Simulation summary

PBEsol gives neutral V_Ba in Ba2LaTi2O7 [I4/mmm, #139] (24-atom cell) an average outward displacement of the defect's nearest neighbors of 0.046 angstrom and a maximum displacement of a host atom from its unrelaxed position of 0.318 angstrom. r2SCAN predicts that neutral V_Ag (next to 2 Ag, 2 Au and 8 Pd) in Pd4Au2Ag [P1, #1] (28-atom cell) has an average outward displacement of the defect's nearest neighbors of -0.044 angstrom and a maximum displacement of a host atom from its unrelaxed position of 0.070 angstrom. r2SCAN predicts that neutral V_Cs in Cs2LiTlCl6 [Fm-3m, #225] (30-atom cell) has an average outward displacement of the defect's nearest neighbors of 0.034 angstrom and a maximum displacement of a host atom from its unrelaxed position of 0.122 angstrom. r2SCAN predicts that neutral V_Te (site 5 of 6) in Cd8SSeTe6 [Cm, #8] (32-atom cell) has an average outward displacement of the defect's nearest neighbors of -0.352 angstrom and a maximum displacement of a host atom from its unrelaxed position of 0.852 angstrom. r2SCAN gives a neutral Ta vacancy in ZrTa2 [Fd-3m] (24-atom cell) an average outward displacement of the defect's nearest neighbors of -0.352 angstrom and a maximum displacement of a host atom from its unrelaxed position of 0.423 angstrom. r2SCAN gives neutral V_Te (site 2 of 5) in Zn8SeTe7 [Cm, #8] (32-atom cell) an average outward displacement of the defect's nearest neighbors of -0.109 angstrom and a maximum displacement of a host atom from its unrelaxed position of 1.317 angstrom. r2SCAN predicts that neutral V_Ga (11-fold site) in YZnGa5 [P4/mmm, #123] (28-atom cell) has an average outward displacement of the defect's nearest neighbors of -0.060 angstrom and a maximum displacement of a host atom from its unrelaxed position of 0.161 angstrom. PBEsol gives neutral V_Pd (next to 4 Ag, 4 Pd and 4 Ti) in Ti2Pd3Ag [P4/mmm, #123] (24-atom cell) an average outward displacement of the defect's nearest neighbors of -0.019 angstrom and a maximum displacement of a host atom from its unrelaxed position of 0.089 angstrom.